Q: What does SevenNet-l3i5 (machine-learned potential) give for In4AlSb4As (space group Imm2, No. 44)?
A: The cell volume per atom is 33.7 Å³ per atom.

Task: estimate the r2SCAN+D3(BJ) result for HfTiTe4 (space group P2/m, No. 10) (at 1.5 gigapascals).
Answer: cell volume per atom 27.6 Å³ per atom

Task: estimate the r²SCAN result for Ca4SeS5 (space group Cm, No. 8).
Answer: cell volume per atom 23.0 Å³ per atom

Task: estimate the r2SCAN+rVV10 result for LaCo2SiAs (space group I4mm, No. 107).
Answer: cell volume per atom 16.4 Å³ per atom